Within PBEsol, AgCu3(001) (P4/nmm) (13.7 Å film) is found to have an E_vac − E_F of 4.46 eV.